Calculated properties

With SCAN, we obtain for ordered Sc2Te2.5Se0.5 [C2, no. 5] (remark: doubtful: it includes the strain energy of another functional's geometry) an energy of mixing from Sc2Te3 and Sc2Se3 in the R-3c structure of 13.65 meV/atom.